Simulation summary

crystal & space group & system & theory & remark & result & measured \\
\hline
hexagonal GaInLa6 & P-6m2 & under an applied pressure of 3 GPa & DFT (r2SCAN) & - & mean atomic volume 29.4 Å3/atom & - \\
monoclinic C4H4O2 & P2_1 & - & HISS & - & effective mass of electrons 1.68 m0 & - \\
hexagonal GaInY4N2 & P-6m2 & - & DFT (r2SCAN) & without LO-TO splitting & highest Γ-point phonon frequency 384 cm^-1 & - \\
KInCl3 & R3 & - & GW (G₀W₀@r2SCAN) & - & theoretical minimum vertical band gap 5.027 eV & - \\
tetragonal Bi3Cd4Cs & P4/mmm & - & DFT (r2SCAN) & - & ρ_calc 7.320 g cm⁻³; mean nearest-neighbour distance 3.121 angstrom; a 4.853 angstrom; average distance from the Cs site to its 20 nearest neighbors 4.438 angstrom & - \\
monoclinic In2NiCu4Ag & Pm & - & SCAN & doubtful: it includes the strain energy of another functional's geometry & formation energy from the elements 0.02 eV atom⁻¹ & - \\
tetragonal TaScBa2O6 & P4/mmm & - & DFT-PBEsol & - & a 4.085 angstrom; lattice parameter c 8.278 angstrom; ρ_calc 7.172 g cm⁻³; mean nearest-neighbour distance 2.163 angstrom & - \\
cubic Sn4Cu4Pt3NiSc4 & P-43m & +3% equibiaxial strain in (001) & DFT-PBEsol & - & mean atomic volume 16.5 Å3/atom & - \\
hexagonal YRbO2 & P6_3/mmc & under an applied pressure of 10 GPa & hybrid DFT (HSE06) & - & theoretical band gap Eg 5.38 eV & - \\
Rb2Ag2HfTe4 & C2/m & +2% biaxial strain in the (001) plane & SOGGA & - & energy difference ΔE with respect to the unstrained lattice 4.534 meV atom⁻¹; direction-averaged in-plane stress σip (positive for tension) 1.190 GPa & - \\
NaNbWO6 & P-421m & +0.5% biaxial strain in the (001) plane & DD-RSH-CAM & - & theoretical band gap Eg 4.95 eV & - \\
rhombohedral Al2Ga2Sc3N7 & R3m & uniaxial [11-20] strain of -1.2% & DFT-PBEsol & doubtful & effective mass of electrons 0.37 m0 & - \\
cubic SbTl3 & Pm-3m & - & DFT (r2SCAN) & - & mean density of states in a window of roughly ±0.4 eV centred on EF 0.474 states/eV per atom; max. Γ phonon freq. (computed cell) 72.74 cm^-1 & - \\
hexagonal CuTlSe & P6_3/mmc & - & DFT (r2SCAN) & - & median ħω of optical transitions 3.249 eV & - \\
rhombohedral OsP6O12 & R-3 & - & optPBE-vdW & - & theoretical band gap Eg 0.00 eV & - \\
S & R-3m & at 1.5 GPa & HSE06+D3(BJ) & - & theoretical band gap Eg 0.00 eV & S (Fddd) at ambient pressure: band gap = 2.6 eV (300 K) \\